First-principles data

BEEF-vdW predicts that a (100) slab of tetragonal PtIn₅ (I4/mcm) (10.5 Å film) has a work function of 4.20 eV.
r2SCAN meta-GGA predicts that a slab model of the (100) surface of Mg₄Pt₂Ga₃ (about 14 Å thick (on the ordered crystal's own axes)) has a work function of 3.13 eV.
DFT-LDA gives a (111) slab of cubic Ni₆In₂C (Fm-3m) (8.6 Å film) a work function of 5.04 eV.
SG4 predicts that a slab model of the (10-10) surface of MgAl₂B₆ (about 14 Å thick ({11-20} on the underlying hexagonal axes)) (remark: doubtful) has a work function of 5.02 eV.
DFT (PBEsol) gives the (0001) surface of W3Mo2 (R-3m) (4.5 Å film) a work function of 4.02 eV.
vdW-DF3-opt1 gives a (110) slab of tetragonal ScZrRuAg (P4mm) (6.7 Å film) a work function of 4.08 eV.
BLYP gives a slab model of the (0001) surface of MgAg₃ (about 7 Å thick, with Cd for the outermost Ag) (remark: doubtful) a work function of 3.25 eV.
r2SCAN meta-GGA predicts that a (110) slab of tetragonal Ti₃TaCoAl₅ (P4mm) (4.0 Å film) has a work function of 4.12 eV.
r²SCAN+SOC gives a (11-20) slab of rhombohedral HfZr₂NbN₄ (R3m) (7.9 Å film) a work function of 3.25 eV.
DFT (PBEsol) predicts that a (010) slab of monoclinic NaMn₃O₆ (C2/m) (12.6 Å film) has a work function of 4.58 eV.
r2SCAN meta-GGA predicts that the (10-10) surface of Y2Ni3Cu (P63/mmc) (13.2 Å film) has a work function of 3.05 eV.
HSE06 hybrid DFT predicts that a (110) slab of tetragonal Ti₃FeRh₂ (P4/mmm) (6.2 Å film) has a work function of 4.44 eV.
DFT (PBEsol) gives a (110) slab of tetragonal Ta₃VW₄ (P4/mmm) (11.2 Å film) a work function of 4.83 eV.
N12 predicts that the (10-10) surface of CsSnBi (P63mc) (11.9 Å film) has a work function of 2.61 eV.
r2SCAN meta-GGA predicts that the (010) surface of Hf2N (Pnnm) (5.4 Å film) has a work function of 3.73 eV.
r2SCAN meta-GGA predicts that a (110) slab of tetragonal Rh₄Pt (I4/m) (8.5 Å film) has a work function of 4.67 eV.